When an O atom (bonded to 2 In and 2 Zn; 3.75 Å from the defect) at an O vacancy (charge +2; the missing O was bonded to 2 In and 2 Zn; nearest metals Zn at 1.6 Å, Zn at 1.9 Å, In at 2.5 Å, In at 2.6 Å and Ga at 3.0 Å) in amorphous InGaZnO₄ quenched at 270 K/ps is calculated with HSE06 on r2SCAN geometries (remark: such values missed their lab check; a learned potential made the glass; includes a lasting rearrangement of the glass), the ¹⁷O quadrupolar coupling constant C_Q is 3.68 MHz.